HSEsol run on (001)-oriented WPt2Ni2 surface in C2/m, 8.6 Å thick film finished: work function = 4.96 eV